{"formula": "BaLa₂PdO₅", "sg": "P4/mbm", "case": "p-type carriers", "xc": "HSE06 with spin–orbit coupling", "remark": "The holes are so heavy that they may hop rather than move in bands, which the calculation assumes", "thermopower at 600 K for a doping level of 1e+18 cm⁻³ [μV K⁻¹]": 866, "thermopower at 600 K for a doping level of 1e+19 cm⁻³ [μV K⁻¹]": 668, "thermopower at 600 K for a doping level of 1e+20 cm⁻³ [μV K⁻¹]": 469, "thermopower at 600 K for a doping level of 1e+21 cm⁻³ [μV K⁻¹]": 270}
{"formula": "palladinite (palladium oxide)", "case": "p-type carriers", "xc": "HSE06 with spin–orbit coupling", "thermopower at 600 K for a doping level of 1e+18 cm⁻³ [μV K⁻¹]": 614, "thermopower at 600 K for a doping level of 1e+19 cm⁻³ [μV K⁻¹]": 419, "thermopower at 600 K for a doping level of 1e+20 cm⁻³ [μV K⁻¹]": 241, "thermopower at 600 K for a doping level of 1e+21 cm⁻³ [μV K⁻¹]": 117}
{"formula": "LaNb7O19", "sg": "P321", "case": "holes", "xc": "r²SCAN with spin–orbit coupling", "thermopower at 600 K for a doping level of 1e+18 cm⁻³ [μV K⁻¹]": 663, "thermopower at 600 K for a doping level of 1e+19 cm⁻³ [μV K⁻¹]": 465, "thermopower at 600 K for a doping level of 1e+20 cm⁻³ [μV K⁻¹]": 267, "thermopower at 600 K for a doping level of 1e+21 cm⁻³ [μV K⁻¹]": 83}
{"formula": "YIrGe₂", "sg": "Immm", "case": "p-type carriers", "xc": "r²SCAN with spin–orbit coupling", "remark": "The undoped crystal's own electrons and holes change the coefficient by 10 μV/K or more up to 10²¹ per cm³ at 300 K, up to 10²¹ at 600 K and up to 10²¹ at 900 K, and the second set's often at heavier doping and lower temperature too. Those values, of which some even have their sign reversed, hang on the overlap, and on giving electrons and holes the same relaxation time. HSE06 gives these bands no gap", "thermopower at 600 K for a doping level of 1e+18 cm⁻³ [μV K⁻¹]": -9, "thermopower at 600 K for a doping level of 1e+19 cm⁻³ [μV K⁻¹]": -9, "thermopower at 600 K for a doping level of 1e+20 cm⁻³ [μV K⁻¹]": -9}
{"formula": "Nb₂PdS₆", "sg": "C2/m", "case": "p-type carriers", "xc": "HSE06 with spin–orbit coupling", "thermopower at 600 K for a doping level of 1e+19 cm⁻³ [μV K⁻¹]": 5}
{"formula": "La₆CrO₁₂", "sg": "R3̄", "case": "p-type carriers", "xc": "HSE06 with spin–orbit coupling", "remark": "The holes are so heavy that they may hop rather than move in bands, which the calculation assumes", "thermopower at 600 K for a doping level of 1e+18 cm⁻³ [μV K⁻¹]": 825, "thermopower at 600 K for a doping level of 1e+19 cm⁻³ [μV K⁻¹]": 627, "thermopower at 600 K for a doping level of 1e+20 cm⁻³ [μV K⁻¹]": 428, "thermopower at 600 K for a doping level of 1e+21 cm⁻³ [μV K⁻¹]": 230}
{"formula": "ordered Ba₁.₅Sr₀.₅Ge", "sg": "Ibam", "case": "mobile electrons", "xc": "r²SCAN with spin–orbit coupling", "remark": "The undoped crystal's own electrons and holes change the coefficient by 10 μV/K or more up to 10¹⁸ per cm³ at 300 K, up to 10¹⁹ at 600 K and up to 10²⁰ at 900 K, and the second set's often at heavier doping and lower temperature too. Those values hang on the gap, and on giving electrons and holes the same relaxation time. r2SCAN usually makes a gap too narrow. HSE06 gives these bands a gap of 0.24 eV", "thermopower at 600 K for a doping level of 1e+21 cm⁻³ [μV K⁻¹]": -79}
{"formula": "CaIrIn₄", "sg": "Pmma", "case": "p-type carriers", "xc": "HSE06 with spin–orbit coupling", "thermopower at 600 K for a doping level of 1e+18 cm⁻³ [μV K⁻¹]": 3, "thermopower at 600 K for a doping level of 1e+19 cm⁻³ [μV K⁻¹]": 3, "thermopower at 600 K for a doping level of 1e+20 cm⁻³ [μV K⁻¹]": 2, "thermopower at 600 K for a doping level of 1e+21 cm⁻³ [μV K⁻¹]": -1}
{"formula": "HfSiSe", "sg": "P4/nmm", "case": "electrons", "xc": "r²SCAN with spin–orbit coupling", "remark": "The undoped crystal's own electrons and holes change the coefficient by 10 μV/K or more up to 10²¹ per cm³ at 300 K, up to 10²¹ at 600 K and up to 10²¹ at 900 K, and the second set's often at heavier doping and lower temperature too. Those values hang on the overlap, and on giving electrons and holes the same relaxation time. r2SCAN can close a real gap. HSE06 gives these bands no gap", "thermopower at 600 K for a doping level of 1e+21 cm⁻³ [μV K⁻¹]": -2}
{"formula": "ScInO₃", "sg": "P6₃/mmc", "case": "p-type carriers", "xc": "HSE06 with spin–orbit coupling", "thermopower at 600 K for a doping level of 1e+18 cm⁻³ [μV K⁻¹]": 880, "thermopower at 600 K for a doping level of 1e+19 cm⁻³ [μV K⁻¹]": 682, "thermopower at 600 K for a doping level of 1e+20 cm⁻³ [μV K⁻¹]": 484, "thermopower at 600 K for a doping level of 1e+21 cm⁻³ [μV K⁻¹]": 288}
{"formula": "Bi₂TeSe₂", "sg": "R3m", "case": "mobile electrons", "xc": "r²SCAN with spin–orbit coupling", "remark": "The undoped crystal's own electrons and holes change the coefficient by 10 μV/K or more up to 10¹⁸ per cm³ at 300 K, up to 10¹⁹ at 600 K and up to 10²⁰ at 900 K, and the second set's often at heavier doping and lower temperature too. Those values hang on the gap, and on giving electrons and holes the same relaxation time. r2SCAN usually makes a gap too narrow. HSE06 gives these bands a gap of 0.05 eV", "thermopower at 600 K for a doping level of 1e+18 cm⁻³ [μV K⁻¹]": -21}
{"formula": "BiAsTe3", "sg": "P21/m", "case": "holes", "xc": "HSE06 with spin–orbit coupling", "thermopower at 600 K for a doping level of 1e+18 cm⁻³ [μV K⁻¹]": -16}
{"formula": "zinc oxide (ZnO)", "sg": "P6₃mc", "case": "mobile electrons", "xc": "HSE06 with spin–orbit coupling", "thermopower at 600 K for a doping level of 1e+18 cm⁻³ [μV K⁻¹]": -405, "thermopower at 600 K for a doping level of 1e+19 cm⁻³ [μV K⁻¹]": -214, "thermopower at 600 K for a doping level of 1e+20 cm⁻³ [μV K⁻¹]": -71}
{"formula": "CdO", "sg": "P63mc", "case": "holes", "xc": "HSE06 with spin–orbit coupling", "thermopower at 600 K for a doping level of 1e+18 cm⁻³ [μV K⁻¹]": 732, "thermopower at 600 K for a doping level of 1e+19 cm⁻³ [μV K⁻¹]": 534, "thermopower at 600 K for a doping level of 1e+20 cm⁻³ [μV K⁻¹]": 338, "thermopower at 600 K for a doping level of 1e+21 cm⁻³ [μV K⁻¹]": 159}
{"formula": "Sr₆ScAl(BO₃)₆", "sg": "R3̄", "case": "mobile electrons", "xc": "HSE06 with spin–orbit coupling", "remark": "The electrons are so heavy that they may hop rather than move in bands, which the calculation assumes", "thermopower at 600 K for a doping level of 1e+18 cm⁻³ [μV K⁻¹]": -813, "thermopower at 600 K for a doping level of 1e+19 cm⁻³ [μV K⁻¹]": -614, "thermopower at 600 K for a doping level of 1e+20 cm⁻³ [μV K⁻¹]": -416, "thermopower at 600 K for a doping level of 1e+21 cm⁻³ [μV K⁻¹]": -213}
{"formula": "zinc sulfide (ZnS)", "sg": "P3m1", "case": "mobile electrons", "xc": "HSE06 with spin–orbit coupling", "thermopower at 600 K for a doping level of 1e+18 cm⁻³ [μV K⁻¹]": -376, "thermopower at 600 K for a doping level of 1e+19 cm⁻³ [μV K⁻¹]": -190, "thermopower at 600 K for a doping level of 1e+20 cm⁻³ [μV K⁻¹]": -58}
{"formula": "CaRhIn4", "sg": "Pmma", "case": "electrons", "xc": "r²SCAN with spin–orbit coupling", "remark": "The undoped crystal's own electrons and holes change the coefficient by 10 μV/K or more up to 10²¹ per cm³ at 300 K, up to 10²¹ at 600 K and up to 10²¹ at 900 K, and the second set's often at heavier doping and lower temperature too. Those values, of which some even have their sign reversed, hang on the overlap, and on giving electrons and holes the same relaxation time. HSE06 gives these bands no gap", "thermopower at 600 K for a doping level of 1e+18 cm⁻³ [μV K⁻¹]": 3, "thermopower at 600 K for a doping level of 1e+19 cm⁻³ [μV K⁻¹]": 3, "thermopower at 600 K for a doping level of 1e+20 cm⁻³ [μV K⁻¹]": 4, "thermopower at 600 K for a doping level of 1e+21 cm⁻³ [μV K⁻¹]": 6}
{"formula": "post-perovskite CaPtO₃", "case": "mobile electrons", "xc": "HSE06 with spin–orbit coupling", "thermopower at 600 K for a doping level of 1e+18 cm⁻³ [μV K⁻¹]": -768, "thermopower at 600 K for a doping level of 1e+19 cm⁻³ [μV K⁻¹]": -570, "thermopower at 600 K for a doping level of 1e+20 cm⁻³ [μV K⁻¹]": -372, "thermopower at 600 K for a doping level of 1e+21 cm⁻³ [μV K⁻¹]": -184}
{"formula": "NbNiTe₅", "sg": "Cmcm", "case": "mobile electrons", "xc": "HSE06 with spin–orbit coupling", "thermopower at 600 K for a doping level of 1e+18 cm⁻³ [μV K⁻¹]": 0, "thermopower at 600 K for a doping level of 1e+19 cm⁻³ [μV K⁻¹]": 0, "thermopower at 600 K for a doping level of 1e+20 cm⁻³ [μV K⁻¹]": 0, "thermopower at 600 K for a doping level of 1e+21 cm⁻³ [μV K⁻¹]": 0}
{"formula": "CuCoZrS₄", "sg": "Imma", "case": "mobile electrons", "xc": "HSE06 with spin–orbit coupling", "thermopower at 600 K for a doping level of 1e+18 cm⁻³ [μV K⁻¹]": -551, "thermopower at 600 K for a doping level of 1e+19 cm⁻³ [μV K⁻¹]": -360, "thermopower at 600 K for a doping level of 1e+20 cm⁻³ [μV K⁻¹]": -205, "thermopower at 600 K for a doping level of 1e+21 cm⁻³ [μV K⁻¹]": -100}
{"formula": "ordered Mg₀.₂Zn₀.₈Se", "sg": "P3m1", "case": "p-type carriers", "xc": "HSE06 with spin–orbit coupling", "thermopower at 600 K for a doping level of 1e+18 cm⁻³ [μV K⁻¹]": 570, "thermopower at 600 K for a doping level of 1e+19 cm⁻³ [μV K⁻¹]": 375, "thermopower at 600 K for a doping level of 1e+20 cm⁻³ [μV K⁻¹]": 202, "thermopower at 600 K for a doping level of 1e+21 cm⁻³ [μV K⁻¹]": 79}
{"formula": "Bi2Ge2Te5", "sg": "R3m", "case": "holes", "xc": "HSE06 with spin–orbit coupling", "thermopower at 600 K for a doping level of 1e+18 cm⁻³ [μV K⁻¹]": 7}
{"formula": "Sr2AuN", "sg": "Cmcm", "case": "holes", "xc": "r²SCAN with spin–orbit coupling", "remark": "The undoped crystal's own electrons and holes change the coefficient by 10 μV/K or more up to 10²⁰ per cm³ at 300 K, up to 10²⁰ at 600 K and up to 10²¹ at 900 K, and the second set's often at heavier doping and lower temperature too. Those values, of which some even have their sign reversed, hang on the gap, and on giving electrons and holes the same relaxation time. r2SCAN can close a real gap", "thermopower at 600 K for a doping level of 1e+20 cm⁻³ [μV K⁻¹]": 7}
{"formula": "TlAlMo2O8", "sg": "P-3m1", "case": "holes", "xc": "HSE06 with spin–orbit coupling", "thermopower at 600 K for a doping level of 1e+18 cm⁻³ [μV K⁻¹]": 773, "thermopower at 600 K for a doping level of 1e+19 cm⁻³ [μV K⁻¹]": 575, "thermopower at 600 K for a doping level of 1e+20 cm⁻³ [μV K⁻¹]": 377, "thermopower at 600 K for a doping level of 1e+21 cm⁻³ [μV K⁻¹]": 183}
{"formula": "Sb₂Te₅", "sg": "C2/m", "case": "mobile electrons", "xc": "HSE06 with spin–orbit coupling", "thermopower at 600 K for a doping level of 1e+21 cm⁻³ [μV K⁻¹]": -67}
{"formula": "β-potassium ditelluride", "case": "p-type carriers", "xc": "HSE06 with spin–orbit coupling", "thermopower at 600 K for a doping level of 1e+21 cm⁻³ [μV K⁻¹]": 64}
{"formula": "BaCaMgBi₂", "sg": "Cmc2₁", "case": "mobile electrons", "xc": "HSE06 with spin–orbit coupling", "thermopower at 600 K for a doping level of 1e+18 cm⁻³ [μV K⁻¹]": -26}
{"formula": "C14 HfAl2", "sg": "P63/mmc", "case": "electrons", "xc": "HSE06 with spin–orbit coupling", "thermopower at 600 K for a doping level of 1e+18 cm⁻³ [μV K⁻¹]": -2, "thermopower at 600 K for a doping level of 1e+19 cm⁻³ [μV K⁻¹]": -3, "thermopower at 600 K for a doping level of 1e+20 cm⁻³ [μV K⁻¹]": -7}
{"formula": "zinc metatitanate (ZnTiO₃)", "sg": "R3̄c", "case": "p-type carriers", "xc": "HSE06 with spin–orbit coupling", "thermopower at 600 K for a doping level of 1e+18 cm⁻³ [μV K⁻¹]": 777, "thermopower at 600 K for a doping level of 1e+19 cm⁻³ [μV K⁻¹]": 579, "thermopower at 600 K for a doping level of 1e+20 cm⁻³ [μV K⁻¹]": 383, "thermopower at 600 K for a doping level of 1e+21 cm⁻³ [μV K⁻¹]": 203}
{"formula": "Bi₂TeS₂", "sg": "R3m", "case": "p-type carriers", "xc": "r²SCAN with spin–orbit coupling", "remark": "The undoped crystal's own electrons and holes change the coefficient by 10 μV/K or more up to 10¹⁸ per cm³ at 300 K, up to 10¹⁹ at 600 K and up to 10²⁰ at 900 K, and the second set's often at heavier doping and lower temperature too. Those values, of which some even have their sign reversed, hang on the gap, and on giving electrons and holes the same relaxation time. r2SCAN usually makes a gap too narrow. HSE06 gives these bands a gap of 0.31 eV", "thermopower at 600 K for a doping level of 1e+18 cm⁻³ [μV K⁻¹]": -34}
{"formula": "zirconium diphosphide (ZrP₂)", "sg": "Pnma", "case": "mobile electrons", "xc": "r²SCAN with spin–orbit coupling", "remark": "The undoped crystal's own electrons and holes change the coefficient by 10 μV/K or more up to 10²¹ per cm³ at 300 K, up to 10²¹ at 600 K and up to 10²¹ at 900 K, and the second set's often at heavier doping and lower temperature too. Those values hang on the overlap, and on giving electrons and holes the same relaxation time. r2SCAN can close a real gap. HSE06 gives these bands no gap", "thermopower at 600 K for a doping level of 1e+18 cm⁻³ [μV K⁻¹]": -8, "thermopower at 600 K for a doping level of 1e+19 cm⁻³ [μV K⁻¹]": -8}
{"formula": "SrCu₂O₂", "sg": "I4₁/amd", "case": "mobile electrons", "xc": "HSE06 with spin–orbit coupling", "thermopower at 600 K for a doping level of 1e+18 cm⁻³ [μV K⁻¹]": -495, "thermopower at 600 K for a doping level of 1e+19 cm⁻³ [μV K⁻¹]": -304, "thermopower at 600 K for a doping level of 1e+20 cm⁻³ [μV K⁻¹]": -159, "thermopower at 600 K for a doping level of 1e+21 cm⁻³ [μV K⁻¹]": -87}